DFT results

Be₂Si₂P₃Sb (C2) (fixed Be₂Si₂P₃As cell) was studied in GGA-PBEsol, where its arithmetic mean of the Voigt and Reuss shear moduli equals 64.11 GPa, its polycrystalline Young's modulus (Hill) equals 161.1 GPa, its Poisson's ratio from the Hill-averaged bulk and shear moduli equals 0.256, its longitudinal wave speed c_L in a polycrystal equals 7.474 km/s and its transverse wave speed c_T in a polycrystalline solid equals 4.278 km/s.